Simulation summary

| compound | system | method | remark | longest C-C bond length in the adsorbate [Å] | d_max(Ir-C) within the adsorbate [Å] |
|---|---|---|---|---|---|
| Ir(EtCp)(cod) adsorbed on Ir(111) precovered with 3.7 NH per nm² | 1.61 nm² cell, cod: 1,5-cyclooctadiene | rev-vdW-DF2 | the search may have missed a lower arrangement of the layer | 1.54 | 2.31 |